Simulation summary

unpassivated Si(100) with a p(2×2) asymmetric-dimer structure compared to a-SiO2 with 4.1 OH sites per square nanometer, initial uptake of GeH4 with no inhibitor, P_prec = 10 Pa | transition-state theory on rev-vdW-DF2//r²SCAN+rVV10 (no better than guessing on published processes) (remark: this method missed its lab check on sticking probabilities; first steps on ideal surfaces, not a film's selectivity; one patch of a glass that a learned potential made; the reference surface relaxed to a lower form; the slab has a lower form; this approach missed its lab check on selectivity; uptake on bare Si may be too low) | log10[r_uptake(bare Si)/r_uptake(SiO2)] at 400 °C 10.5 | log10[r_uptake(bare Si)/r_uptake(SiO2)] at 500 °C 9.1 | log10[r_uptake(bare Si)/r_uptake(SiO2)] at 600 °C 7.3